## Ag$_{4}$BaN$_{2}$ (I4$_{1}$/amd, no. 141)
PBE results
density: 7.186 g/cc
mean distance to the closest neighbouring atom: 2.290 Å
cell length a: 4.103 Å
unit-cell parameter c: 32.77 Å
mean distance between the Ag site and its first-shell neighbors: 2.508 Å